Calculated properties

HSE06 (partly with r2SCAN force constants) + T-matrix and Boltzmann transport run on β-Ga₂O₃, substitutional bismuth on the gallium site (Bi_Ga), Ga(oct) site, charge state 0, [defect] = 1 × 10²⁰ cm⁻³, directional average (remark: the same calculation in r2SCAN missed its lab check; probably a little high, from the phonon mesh) finished: decrease in the lattice contribution to the thermal conductivity at 300 K = 32 %, defect contribution to the thermal resistivity at 300 K = 30 m K/kW